First-principles data

We ran HISS+SOC on Ca₂AuB (space group R3m) (on the lattice of Ca2IrB) and found that its D(E) averaged from about 0.2 eV below to about 0.2 eV above EF is 0.516 states/eV per atom.
We ran r2SCAN on Ca₂Au (space group Cmce) (-0.5% uniaxial strain along [100]) and found that its D(E) averaged from about 0.2 eV below to about 0.2 eV above EF is 0.745 states/eV per atom.
When In₄NP₂As (space group R3m) (at 8 GPa) is calculated with PBEsol, the D(E) averaged from about 0.2 eV below to about 0.2 eV above EF is 0.083 states/eV per atom.
We ran LDA on TaPt₂ (space group Cmcm) and found that its D(E) averaged from about 0.2 eV below to about 0.2 eV above EF is 0.416 states/eV per atom.
We ran AM05 on Si4CGe3 (space group Amm2) (at 6 GPa) and found that its D(E) averaged from about 0.2 eV below to about 0.2 eV above EF is 0.080 states/eV per atom.
We ran r2SCAN on SrCuIn₃ (space group I4mm) (on the lattice of LaCuIn3) and found that its D(E) averaged from about 0.2 eV below to about 0.2 eV above EF is 0.338 states/eV per atom, its polarization-averaged intraband plasma energy is 6.011 eV, its free-carrier plasma energy in the ab plane is 6.054 eV, its c-axis Drude plasma frequency is 5.925 eV, its directionally averaged resistivity–mean free path product is 13.68 10⁻¹⁶ Ω m² and its basal-plane ρλ is 13.27 10⁻¹⁶ Ω m².
We ran PBEsol on PdCuO₂ (space group C2/m) and found that its D(E) averaged from about 0.2 eV below to about 0.2 eV above EF is 0.174 states/eV per atom.
We ran PBEsol+SOC on ZrNi₂B₂ (space group I4/mmm) and found that its D(E) averaged from about 0.2 eV below to about 0.2 eV above EF is 0.568 states/eV per atom.
When TiWN (space group P31m) is calculated with PBEsol, the D(E) averaged from about 0.2 eV below to about 0.2 eV above EF is 0.408 states/eV per atom, the G_VRH is 164.3 GPa, the VRH-averaged elastic modulus E is 415.3 GPa, the elastic modulus C11 is 520.6 GPa, the elastic modulus C12 is 166.9 GPa and the elastic modulus C13 is 194.9 GPa.
We ran rSCAN on TiIrRhIn (space group I-4m2) and found that its D(E) averaged from about 0.2 eV below to about 0.2 eV above EF is 0.290 states/eV per atom and its Fermi-surface average of vF is 6.454 10⁵ m/s.
When CaHfSb2 (space group R3m) is calculated with PBEsol, the D(E) averaged from about 0.2 eV below to about 0.2 eV above EF is 0.281 states/eV per atom, the Fermi-surface average of vF is 5.951 10⁵ m/s, the G_VRH is 27.12 GPa, the VRH-averaged elastic modulus E is 70.63 GPa, the elastic modulus C11 is 84.83 GPa and the elastic modulus C12 is 38.08 GPa.
When LaY₂NO₂ (space group P-3m1) (on the lattice of LaSc2NO2) is calculated with HSE06, the D(E) averaged from about 0.2 eV below to about 0.2 eV above EF is 0.164 states/eV per atom.
When Na₂NiO₂ (space group R-3m) (on the lattice of Ag2NiO2) is calculated with PBEsol, the D(E) averaged from about 0.2 eV below to about 0.2 eV above EF is 0.537 states/eV per atom, the spin polarisation near the Fermi level is 84.76 % and the maximum site-projected spin moment is 0.899 Bohr magnetons.
We ran HISS on Sn2TiSe4Te2 (space group C2/m) and found that its D(E) averaged from about 0.2 eV below to about 0.2 eV above EF is 0.237 states/eV per atom.
As measured, unstrained Mn3Ge (D0_22, I4/mmm) has an ordered moment of 3.3 μB (for Mn, 298 K, composition Mn3.4Ge, site I, alternative solution). When Mn₃Ge (space group I4/mmm) (-1% biaxial strain in the (100) plane) is calculated with LDA (remark: not the ground state), the D(E) averaged from about 0.2 eV below to about 0.2 eV above EF is 1.123 states/eV per atom, the Fermi-surface average of vF is 2.153 10⁵ m/s, the spin polarisation near the Fermi level is 7.87 % and the maximum site-projected spin moment is 1.450 Bohr magnetons.
When MgRuIrSn (space group F-43m) is calculated with TM, the D(E) averaged from about 0.2 eV below to about 0.2 eV above EF is 0.344 states/eV per atom and the Fermi-surface average of vF is 7.366 10⁵ m/s.
We ran HSE06 on Ta₂AlC MAX phase (space group P6₃/mmc) (+1.2% biaxial strain in the (10-10) plane) and found that its D(E) averaged from about 0.2 eV below to about 0.2 eV above EF is 0.286 states/eV per atom, its E_strain is 5.010 meV/atom and its average of the two in-plane principal stresses (tension taken as positive) is 4.447 GPa.
When ZrVN₂ (space group Pmma) is calculated with r2SCAN, the D(E) averaged from about 0.2 eV below to about 0.2 eV above EF is 0.350 states/eV per atom, the spin polarisation near the Fermi level is 12.35 % and the maximum site-projected spin moment is 1.095 Bohr magnetons.
We ran WC on full-Heusler FeCo₂Ge (-1.2% uniaxial strain along [110]) and found that its D(E) averaged from about 0.2 eV below to about 0.2 eV above EF is 1.158 states/eV per atom, its Fermi-surface average of vF is 2.082 10⁵ m/s, its spin polarisation near the Fermi level is -66.71 % and its maximum site-projected spin moment is 2.796 Bohr magnetons.
When HfPtPd₂ (space group I4/mmm) is calculated with PBEsol, the D(E) averaged from about 0.2 eV below to about 0.2 eV above EF is 0.406 states/eV per atom, the Fermi-surface average of vF is 4.405 10⁵ m/s, the G_VRH is 89.85 GPa, the VRH-averaged elastic modulus E is 236.6 GPa, the elastic modulus C11 is 292.8 GPa and the elastic modulus C12 is 182.6 GPa.
We ran LDA on HfGe₂ (space group Cmcm) (+0.75% biaxial strain in the (001) plane) and found that its D(E) averaged from about 0.2 eV below to about 0.2 eV above EF is 0.287 states/eV per atom.
When Y₂NiZnSi₂ (space group Pmm2) (at 10 GPa) is calculated with HSEsol, the D(E) averaged from about 0.2 eV below to about 0.2 eV above EF is 0.368 states/eV per atom.
When Ni₂PdIn (space group P4/mmm) (on the lattice of Ni2AuIn) is calculated with HSE12s, the D(E) averaged from about 0.2 eV below to about 0.2 eV above EF is 0.292 states/eV per atom, the spin polarisation near the Fermi level is -3.15 % and the maximum site-projected spin moment is 0.971 Bohr magnetons.
When NaCoF₆ (space group R-3) (on the lattice of NaIrF6) is calculated with r2SCAN, the D(E) averaged from about 0.2 eV below to about 0.2 eV above EF is 0.654 states/eV per atom and the spin polarisation near the Fermi level is -100 %.